TaMo10 (space group C2/m), neutral Mo vacancy (site 4 of 5), 33-atom cell, Ta-rich by r2SCAN+D3(BJ)-ATM -> defect formation enthalpy ΔHf 3.62 eV